Formula	Symmetry	Case	experimental value	Functional	Magnetic moment [μB per atom]
NiFe	R$\bar{3}$m	-	Fe0.5Ni0.5 (alloy, Fm-3m): saturation moment per atom 1.56 μB (single crystal, 300 K, disordered, volume magnetization)	MS2	1.68
Pb$_2$MnTeO$_6$	I4/mmm	-	-	PBE+U	0.00
Be$_{12}$V	I4/mmm	under biaxial strain of -0.5% in the (001) plane	-	DFT-LDA	0.00
V3Fe2Si3	Cmcm	-	-	GGA-PBE	0.00